DFT results

When FeCoB2 (Pmn21, #31) is calculated with DFT (PBE), the energy of formation is -0.37 eV per atom.

We ran RPBE on BaSrHf2O6 (Cmmm) (remark: doubtful: it includes the strain energy of another functional's geometry) and found that its energy of formation is -3.11 eV per atom.

When Rb2Cd8As3P3 (P2/m) is calculated with DFT (PBE), the energy of formation is -0.22 eV per atom.

We ran DFT (PBEsol) on Li2AgCu2Cl5 (C2/m, #12) and found that its energy of formation is -0.96 eV per atom.

We ran TPSS on TiRu2IrO8 (P2/m) (remark: doubtful: it includes the strain energy of another functional's geometry) and found that its energy of formation is -1.43 eV per atom.

When OsFeNi2B4 (Pm, #6) is calculated with DFT (PBE), the energy of formation is -0.22 eV per atom.

When silver gallium ditelluride (I-42d, #122) is calculated with DFT-LDA (remark: doubtful: it includes the strain energy of another functional's geometry), the energy of formation is -0.22 eV per atom. When AgGaTe2 (I-42d) is measured, the formation enthalpy is -119.6 kJ/mol (298 K, EMF).

When ZrSnTe4 (C2/m, #12) is calculated with DFT-LDA (remark: doubtful: it includes the strain energy of another functional's geometry), the energy of formation is -0.43 eV per atom.